DFT results

Formula & Symmetry & System & Method & Remark & Formation energy [eV] \\
\hline
Ga$_{6}$InP$_{3}$As$_{4}$ & R3m, #160 & neutral vacant Ga site (site 3 of 6), 42-atom cell, from the pure elements & DFT-r2SCAN & doubtful & 3.76 \\
In$_{5}$NP$_{4}$ & Cm, #8 & neutral vacant In site (site 2 of 5), 30-atom cell, from the pure elements & DFT-PBEsol & - & 3.84 \\
Zr$_{5}$HfC$_{5}$ & P$\bar{1}$, #2 & neutral interstitial N, 33-atom cell, from the pure elements & DFT-PBEsol & - & -4.50 \\
NiPt$_{2}$Ti$_{3}$Ge$_{3}$ & P3m1, #156 & neutral vacant Ge site (next to 4 Pt), 36-atom cell, from the pure elements & rev-vdW-DF2 & doubtful: it includes the strain energy of another functional's geometry & 3.81 \\
Al$_{5}$Ag$_{4}$Ni & Pm, #6 & neutral antisite Ni on the Al sublattice (site 1 of 5), 40-atom cell, from the pure elements & WC & doubtful: it includes the strain energy of another functional's geometry & -0.36 \\
Au$_{2}$RhY & I4/mmm, #139 & neutral antisite Y on the Au sublattice, 36-atom cell, from the pure elements & PET-OMat-S (machine-learned potential) & - & -0.11 \\
MoWTaP$_{3}$ & Pmm2, #25 & neutral antisite W on the Ta sublattice (site 1 of 2), 48-atom cell, from the pure elements & DFT-PBEsol & - & 1.10 \\
CdPb$_{2}$SeTe$_{2}$ & P$\bar{3}$m1, #164 & neutral antisite Te on the Pb sublattice, 24-atom cell, from the pure elements & MACE-MPA-0 (machine-learned potential) & - & 1.37 \\